Computed values

formula & space group & system & theory & remark & result \\
\hline
Ni4GeSi3 & Pm & - & PET-OMat-S (machine-learned potential) & - & min. optical phonon freq. at Γ (imag. as negative) 137.3 cm⁻¹ \\
ordered Ge$_{0.25}$Si$_{0.75}$ & #25 & under 2 GPa pressure & DFT-PBEsol & - & a 3.863 angstrom; length of lattice vector b 11.59 angstrom; c-axis lattice parameter 5.447 angstrom; volumetric mass density 3.205 g/cm³; average nearest-neighbour interatomic distance 2.350 angstrom; min. Si–1NN distance 2.335 angstrom \\
ordered Mg$_{0.4}$Cd$_{0.4}$Hg$_{0.2}$Se & #156 & - & DFT-PBE & doubtful: the gap is so narrow that the bands may be inverted & CBM effective mass 0.06 m₀ \\
ordered WS$_{1.5}$Te$_{0.5}$ & #31 & - & PBE+D3(BJ) & doubtful & CBM effective mass 0.53 m₀ \\